First-principles data

Calculations on monoclinic HgPtCl₆ (mercury platinum chloride) in C2/m, No. 12 with HSE06+D3 yield an atomic volume of 25.7 A^3/atom. Calculations on the (001) face of monoclinic Ba₂Mg₂ScBi₄ intermetallic in C2/m, No. 12 (t_film = 14.4 Å) with hybrid DFT (HSE06) yield a DOS near EF (about ±0.2 eV) of 0.114 states/eV per atom. With DFT (LDA), we obtain for a neutral Te-on-Se antisite in Y2TeSe in P63/mmc (32-atom cell) a DOS near EF (about ±0.4 eV) of 0.376 states/eV per atom. Calculations on orthorhombic InGaSe₃ (indium gallium selenide) in Cmc2₁, No. 36 with rVV10 yield a bulk modulus B of 35 GPa. Calculations on tetragonal disilicon carbide (Si₂C) in I4₁/amd, No. 141 with DFT (PBEsol) yield an atomic volume of 12.9 A^3/atom. Calculations on the (0001) face of hexagonal ZrCu₃ intermetallic in P6₃/mmc, No. 194 (t_film = 10.4 Å) with EAM (force field) yield a surface energy of 1.23 J/m2. With DFT (r2SCAN), we obtain for tetragonal Ge₂Si₅C in I4̄, No. 82 an atomic volume of 17.6 A^3/atom. Calculations on a tin-on-tantalum substitution (SnTa) in CuAl2-type Ta₂Ni (on 1 of 16 sublattice sites) with DFT (PBEsol) yield a DOS near EF (about ±0.4 eV) of 0.883 states/eV per atom. Calculations on the (11-20) surface of SrCuBi in P-6m2 (13.6 Å film) with DFT (r2SCAN) yield a surface energy of 0.74 J/m2. Calculations on a gold-on-germanium substitution (AuGe) in orthorhombic copper germanium selenide in Imm2, No. 44 (on 1 of 5 sublattice sites) with rev-vdW-DF2 (remark: doubtful: it includes the strain energy of another functional's geometry) yield a substitution energy of 0.86 eV. With hybrid DFT (HSE06), we obtain for the (101) face of tetragonal CsCuF₃ (cesium copper fluoride) in P4/mbm, No. 127 (t_film = 8.4 Å) a largest on-site spin moment of 0.822 μ_B. With PBEsol+D3(BJ), we obtain for monoclinic Ge₆As₄SbP in Cm, No. 8 (remark: doubtful: it includes the strain energy of another functional's geometry) a formation energy referenced to the C2/m phases of Ge₃As₂P and Ge₃As₂Sb of 7.485 meV atom⁻¹. Calculations on the (11-20) surface of MgYAu4Zn2 in R-3m (9.0 Å film) with BEEF-vdW (remark: doubtful: it includes the strain energy of another functional's geometry) yield a surface energy of 0.88 J/m2. Calculations on tetragonal Ta₃Au₂ intermetallic in I4/mmm, No. 139 with r²SCAN+SOC yield a DOS near EF (about ±0.2 eV) of 0.588 states/eV per atom. With DFT (r2SCAN), we obtain for monoclinic Ag₂Al₂SSe₃ in C2, No. 5 a length of lattice vector a of 12.22 Å, a unit-cell edge length b of 5.980 Å, a cell parameter along the c axis of 5.874 Å, a mass density of 4.734 g/cm^3, a mean nearest-neighbor separation of 2.382 Å and a β (conventional cell) of 118.3 deg. Calculations on the (010) face of orthorhombic Ca₃Mg₂In₂ intermetallic in Immm, No. 71 (t_film = 10.0 Å) with hybrid DFT (HSE06) yield a theoretical band gap Eg of 0.00 eV. With r²SCAN+rVV10, we obtain for a sheet of Cu2CrS4 in P-42m (3 layers) a mean nearest-neighbor separation of 2.160 Å, a thickness t measured between outermost atomic centres of 12.84 Å and an avg. interlayer spacing of 5.138 Å. With PET-OMat-S (machine-learned potential), we obtain for a neutral titanium-on-nickel antisite (TiNi) (site 2 of 3) in monoclinic TiPt₄Ni₃Si₈ (titanium platinum nickel silicide) in Pm, No. 6 (32-atom cell, chemical potentials of the pure elements) an energy of formation of -0.10 eV. With HSEsol, we obtain for the (110) face of tetragonal Ti₃Ni₂ intermetallic in P4/mmm, No. 123 (t_film = 8.4 Å) a DOS near EF (about ±0.2 eV) of 0.483 states/eV per atom. With DFT (PBEsol), we obtain for a scandium-on-niobium substitution (ScNb) in A15 Nb₃Au (on 1 of 24 sublattice sites) a substitution energy of -0.43 eV. Calculations on a platinum-on-silver substitution (PtAg) (next to 3 Te) in hexagonal Rb₂Ag₂SeTe in P6̄m2, No. 187 (on 1 of 8 sublattice sites) with TM (remark: doubtful: it includes the strain energy of another functional's geometry) yield a substitution energy of 0.51 eV. Calculations on Au substituting for Pt in CoPt3 in Pm-3m (1 in 24) with r²SCAN+rVV10 (remark: doubtful: it includes the strain energy of another functional's geometry) yield a substitution energy of 0.62 eV. With PET-OMat-S (machine-learned potential), we obtain for a neutral vacant palladium site (VPd) in tetragonal Pd₂AuSn intermetallic in P4/mmm, No. 123 (32-atom cell, chemical potentials of the pure elements) an energy of formation of 0.78 eV. Calculations on Mn3Fe5Co in Imm2 with DFT (PBEsol) yield an average distance from Mn to its 8 nearest neighbors of 2.407 Å. With r²SCAN+SOC, we obtain for the (11-20) surface of Hf2AsP in R3m (10.9 Å film) a work function φ of 3.97 eV. Calculations on neutral interstitial copper (Cuᵢ) in trigonal Ag₈Cu intermetallic in P3̄m1, No. 164 (supercell of 36 atoms, under silver-rich conditions) with DFT (PBEsol) yield an energy of formation of 1.37 eV. With DFT (r2SCAN), we obtain for the (112̄0) face of trigonal Ca₂MgO₃ (calcium magnesium oxide) in P3̄m1, No. 164 (t_film = 9.7 Å) an EA of 1.15 eV. With DFT (r2SCAN), we obtain for a neutral vacant hafnium site (VHf) in tetragonal Hf₂TiTaN (hafnium titanium tantalum nitride) in P4/mmm, No. 123 (40-atom cell, chemical potentials of the pure elements) an energy of formation of 4.41 eV. Calculations on an isolated sheet of monoclinic W₂Mo₃S₁₀ (tungsten molybdenum sulfide) in Cm, No. 8 (1 ML) with r²SCAN+D3(BJ) yield an EA of 4.24 eV. Calculations on monoclinic Hf₂Zr₂Zn₂In₅ intermetallic in Pm, No. 6 with rVV10 yield a DOS near EF (about ±0.4 eV) of 0.460 states/eV per atom. With r²SCAN+SOC, we obtain for a neutral B interstitial in MoPd6Zn in P4/mmm (32-atom cell, from the pure elements) (remark: doubtful: it includes the strain energy of another functional's geometry) an energy of formation of 0.25 eV. With hybrid DFT (HSE06), we obtain for the (110) face of tetragonal cadmium cyanamide (CdCN₂) in I4̄2d, No. 122 (t_film = 10.3 Å) an E_vac − E_VBM of 6.70 eV.